porous methylated silica glass (SiCOH) containing two CH3 groups per three Si (modeled by Si$_{27}$C$_{18}$O$_{45}$H$_{54}$), reaction Si-O + H2 → Si-H + H-O of one molecule with one Si-O bond, one typical bond, r = 1.63 Å, θ(Si–O–Si) = 133°, nearest neighbors of attacked Si: 3 O and 1 C, of leaving O: 2 Si
functional: transition-state theory on r²SCAN+rVV10
remark: not checked against measurements; the glass is a bond-switching model; no tunnelling or back reaction
base-10 logarithm of the ZPE-inclusive rate prefactor in s⁻¹ at 25 °C: 10.2
log₁₀ of the elementary-step rate constant in s⁻¹ once the molecule has reached the bond, at 400 °C: -10.6
log10 of the reaction rate per bond in s⁻¹ at 400 °C, in equilibrium with the gas at 1 bar: -14.0
base-10 logarithm of the ZPE-inclusive rate prefactor in s⁻¹ at 400 °C: 10.1
log₁₀ of the elementary-step rate constant in s⁻¹ once the molecule has reached the bond, at 900 °C: -1.9
log10 of the reaction rate per bond in s⁻¹ at 900 °C, in equilibrium with the gas at 1 bar: -5.2

hydrogenated a-SiCN containing 39 atom % H (Si$_{36}$N$_{22}$C$_{28}$H$_{54}$ supercell), reaction Si-N + H2 → Si-H + H-N of one molecule with one Si-N bond, single typical site: bond length 1.73 Å, Si under attack with 2 N and 2 C neighbors, departing N with 1 H and 2 Si neighbors at 121° and 123° to the bond
functional: transition-state theory on r²SCAN+rVV10
remark: not checked against measurements; the glass is a bond-switching model; no tunnelling or back reaction
base-10 logarithm of the ZPE-inclusive rate prefactor in s⁻¹ at 25 °C: 10.9
log₁₀ of the elementary-step rate constant in s⁻¹ once the molecule has reached the bond, at 400 °C: -6.3
log10 of the reaction rate per bond in s⁻¹ at 400 °C, in equilibrium with the gas at 1 bar: -10.8
base-10 logarithm of the ZPE-inclusive rate prefactor in s⁻¹ at 400 °C: 10.7
log₁₀ of the elementary-step rate constant in s⁻¹ once the molecule has reached the bond, at 900 °C: 0.8
log10 of the reaction rate per bond in s⁻¹ at 900 °C, in equilibrium with the gas at 1 bar: -3.6